[PBEsol] Pt5Ag3 (C2/m), Mg substituting for Ag (site 1 of 2), 1 in 9: electronic DOS in a window of about ±0.4 eV centered on the Fermi energy = 0.881 states/eV per atom
[HSEsol] TlCuTiTe3 (010) surface (P2_1/m), 3.9-Å-thick slab (remark: doubtful: this k-mesh is coarse for a metal): electron affinity = 4.1 eV
[BLYP] Cu2GeSSe2 (Cmc2_1) (remark: doubtful: it includes the strain energy of another functional's geometry): E_form = -0.2 eV per atom
[HSE06@PBE] HgMgTe2 (11-20) surface (R3m), 4.6-Å-thick slab: computed minimum direct band gap = 2.637 eV